formula	symmetry	system	theory	remark	conduction-band effective mass [m0]
Rb2CsNbO4	I-42m	+3% shear strain between [001] and [100]	r²SCAN	-	0.53
CsIBr6	R-3, rhombohedral	-	r²SCAN	doubtful	0.93
C7H8S	P21, monoclinic	under an applied pressure of 4 GPa	DFT-LDA	doubtful	1.25
MgHgZnTe3	Imm2, orthorhombic	-	GGA-PBEsol	-	0.07
LiZnFeO3	C2, monoclinic	-	r²SCAN	doubtful	3.74
RbPbRhF6	F-43m, cubic	under an applied pressure of 2 GPa	OFR2	-	0.84
Zn4InAlO7	P63/mmc, hexagonal	-	DFT-LDA	-	0.23
C4Br4S3	P-1	+0.75% biaxial strain in the (010) plane	HSE06+D3	doubtful	1.89